Calculated properties

PBEsol on HSE06 geometries predicts that a fluorine–arsenic defect pair (Fᵢ–As_N) in hexagonal GaN (charge 0, spin 1/2, about Cs symmetry, nucleus: As with 1 F at 2.15 Å and 4 Ga at 2.30 to 2.40 Å, part of the defect and with the most spin) (remark: this charge is never the stable one; the isotropic part lacks core polarization; in a test radical the isotropic part was over 25% off the all-electron value) has an isotropic ⁷⁵As hyperfine coupling a of 92.3 MHz and an axial ⁷⁵As hyperfine coupling b (A∥ = a + 2b) of 148 MHz. DD-PBE0 on HSE06 geometries gives a vacancy–silicon defect pair (V_As–Si_As) in zinc-blende GaAs (F-43m, cubic) (charge +1, spin 1/2, about Cs symmetry, nucleus: As with 4 Ga at 2.45 to 2.48 Å, 2.46 Å from the atom with the most spin, mean of 2 alike) (remark: this charge is never the stable one; the isotropic part lacks core polarization) an isotropic ⁷⁵As hyperfine coupling a of 18.8 MHz and an axial ⁷⁵As hyperfine coupling b (A∥ = a + 2b) of 12.7 MHz.